| Crystal | Space group | Functional | Remark | Maximum zone-center phonon frequency (no LO-TO splitting) [cm^-1] |
|---|---|---|---|---|
| MnRuIrGe | F-43m | PBEsol | without LO-TO splitting | 253 |